DFT results

Sc2AgGa (P4/mmm)
functional: r²SCAN
lattice parameter a: 3.340 Å
unit-cell edge length c: 6.932 Å
mass per unit volume: 5.746 g cm⁻³
mean distance to the closest neighbouring atom: 2.920 Å
smallest interatomic separation: 2.910 Å

copper(I) tetracyanoborate (P4̄3m, No. 215), copper-site rhenium, 1 in 4
functional: r²SCAN+rVV10
total spin magnetic moment of the cell: 2 Bohr magnetons
largest atomic spin magnetic moment: 0.486 Bohr magnetons

Zr3InN2 (P63/mmc), neutral Zr-on-In antisite, 36-atom cell, from the pure elements
functional: r²SCAN+D3(BJ)-ATM
formation energy: 0.66 eV

ZrRhSb (F4̄3m, No. 216)
functional: HSE06
calculated widest DOS gap near the Fermi level EF: 1.589 eV
calculated occupied-unoccupied gap: 1.589 eV

Mg2CuTeO6 (P1), neutral O vacancy (site 1 of 6), 30-atom cell, from the pure elements
functional: HSE06
remark: doubtful: it includes the strain energy of another functional's geometry
formation energy: 2.79 eV

MnMoP₂(112̄0) slab (P6₃/mmc, No. 194), 6.4 Å film
functional: PBEsol
mean distance to the closest neighbouring atom: 2.214 Å
extent of the slab's atomic coordinates along the surface normal: 5.125 Å
smallest interatomic separation: 2.109 Å

SrCuInSe₃ (P2₁/m, No. 11), neutral copper vacancy, 24-atom cell, from the pure elements
functional: r²SCAN+D3(BJ)
formation energy: 0.46 eV

ScHfN₂ (P4/mmm, No. 123), hafnium-site zirconium, 1 in 8
functional: r²SCAN
ΔE_sub: -0.02 eV

Ti₅NbCo₆ (C2/m, No. 12), cobalt-site copper (next to 5 Co, 2 Nb and 6 Ti), 1 in 12
functional: HSE06
ΔE_sub: 0.51 eV

tetragonal perovskite strontium hafnium oxide
functional: G0W0+BSE
lowest direct exciton binding energy: 0.628 eV
589 nm refractive index with excitonic contributions included: 1.983

Mg₈Si₃Ge (Pm3̄m, No. 221)
functional: evGW0@r²SCAN
calculated VBM–CBM gap: 0.48 eV

Co₃NiP₄ (Pm, No. 6), neutral phosphorus vacancy (next to 4 Co and 2 Ni), 32-atom cell, from the pure elements
functional: SevenNet-0 (machine-learned potential)
formation energy: 1.64 eV

Mg2Cd3Se5 (Cm), Bi substituting for Se (site 1 of 5), 1 in 15
functional: r²SCAN
total spin magnetic moment of the cell: 1 Bohr magnetons
largest atomic spin magnetic moment: 0.290 Bohr magnetons

Ba₂AgO₆I (R3̄, No. 148), iodine-site tellurium, 1 in 4
functional: HSE06
remark: doubtful
total spin magnetic moment of the cell: 0.250 Bohr magnetons
largest atomic spin magnetic moment: 0.048 Bohr magnetons

Ba2Ga3Si (P-6m2), (11-20) surface, 8.6 Å film
functional: r²SCAN+SOC
E_vac − EF: 3.09 eV

Mg9AgIn2 (P4/mmm)
functional: r²SCAN+rVV10
electronic density of states near the Fermi level (within about 0.4 eV): 0.383 states/eV per atom